Computed values

Q: What does r2SCAN give for the (10-10) surface of delta-AuSn (space group P63/mmc) (11.5 Å film) (remark: doubtful: it includes the strain energy of another functional's geometry)?
A: The surface energy is 0.62 J/m2.

Q: What does r2SCAN give for AuTeI (001) (space group P2_1/c) (t_film = 10.7 Å)?
A: The surface energy is 0.18 J/m2.

Task: estimate the PET-OMat-S (machine-learned potential) result for HfPtSi (010) (space group Pnma) (t_film = 7.8 Å).
Answer: surface energy 2.13 J/m2

Q: What does r2SCAN+D3(BJ) give for CuPt-ordered InAlP2 (11-20) (space group R3m) (t_film = 8.0 Å) (remark: doubtful: it includes the strain energy of another functional's geometry)?
A: The surface energy is 0.95 J/m2.

Q: What does vdW-DF-cx give for CsRbClI (11-20) (space group R3m) (t_film = 10.2 Å) (remark: doubtful: it includes the strain energy of another functional's geometry)?
A: The surface energy is 0.26 J/m2.

Task: estimate the optB88-vdW result for TaNbAsP (010) (space group Imm2) (t_film = 5.1 Å) (remark: doubtful: it includes the strain energy of another functional's geometry).
Answer: surface energy 2.71 J/m2

Q: What does PET-OMat-S (machine-learned potential) give for MoSiC2 (11-20) (space group R3m) (t_film = 4.7 Å)?
A: The surface energy is 1.87 J/m2.

Q: What does PBE+D3(BJ) give for InAlBi2 (010) (space group Amm2) (t_film = 9.1 Å) (remark: doubtful: it includes the strain energy of another functional's geometry)?
A: The surface energy is 0.65 J/m2.

Task: estimate the PBEsol result for ZrNb3C4 (11-20) (space group R-3m) (t_film = 4.8 Å).
Answer: surface energy 3.53 J/m2

Q: What does PET-MAD-S 1.6+D3(BJ) (machine-learned potential) give for Ga3AlAs2Bi2 (010) (space group Cm) (t_film = 6.5 Å)?
A: The surface energy is 0.63 J/m2.

Task: estimate the PBE+D3(BJ) result for the (010) surface of AuCuIn2O4 (space group C2/m) (5.0 Å film) (remark: doubtful: it includes the strain energy of another functional's geometry).
Answer: surface energy 1.13 J/m2

Task: estimate the MACE-MPA-0 (machine-learned potential) result for Ag2In (11-20) (space group R3m) (t_film = 4.5 Å).
Answer: surface energy 0.58 J/m2

Q: What does MACE-MPA-0 (machine-learned potential) give for the (11-20) surface of NiAs-type PtSn (space group P63/mmc) (8.2 Å film)?
A: The surface energy is 0.91 J/m2.

Task: estimate the PBEsol result for the (10-10) surface of ScCuSi (space group P-62m) (11.0 Å film).
Answer: surface energy 2.03 J/m2

Q: What does LDA give for orthorhombic indium(II) sulfide (001) (t_film = 3.9 Å) (remark: doubtful: it includes the strain energy of another functional's geometry)?
A: The surface energy is 0.36 J/m2.

Task: estimate the PBE+D3 result for Ga2AlP3 (100) (space group I-4m2) (t_film = 7.7 Å) (remark: doubtful: it includes the strain energy of another functional's geometry).
Answer: surface energy 1.01 J/m2

Q: What does PET-OMat-S (machine-learned potential) give for the (110) surface of tetragonal GeS2 (space group I-42d) (9.8 Å film)?
A: The surface energy is 0.46 J/m2.

Task: estimate the PBEsol result for monoclinic GaAlO3 (001) (space group C2/m) (t_film = 22.2 Å).
Answer: surface energy 1.32 J/m2

Q: What does PBEsol give for the (110) surface of NbAs2 (space group I4/mmm) (12.0 Å film)?
A: The surface energy is 0.95 J/m2.

Task: estimate the PBE result for the (100) surface of SrSi (space group Cmcm) (9.4 Å film) (remark: doubtful: it includes the strain energy of another functional's geometry).
Answer: surface energy 0.89 J/m2

Task: estimate the rev-vdW-DF2 result for the (11-20) surface of CdHgZn3S5 (space group R3m) (3.9 Å film) (remark: doubtful: it includes the strain energy of another functional's geometry).
Answer: surface energy 0.41 J/m2

As measured, NaBr (Fm-3m) has a surface energy of 0.178 J/m² ((001) face, extrapolated to 0 K, cleavage or contact angle).
Task: estimate the PET-MAD-S 1.6 (machine-learned potential) result for rocksalt sodium bromide (110) (t_film = 6.4 Å).
Answer: surface energy 0.35 J/m2

Task: estimate the optB86b-vdW result for LiIn (110) (space group Pm-3m) (t_film = 9.4 Å) (remark: doubtful: it includes the strain energy of another functional's geometry).
Answer: surface energy 0.56 J/m2

Task: estimate the PBEsol+D3 result for CaBe2Ge2 (100) (space group P4/nmm) (t_film = 6.0 Å) (remark: doubtful: it includes the strain energy of another functional's geometry).
Answer: surface energy 1.32 J/m2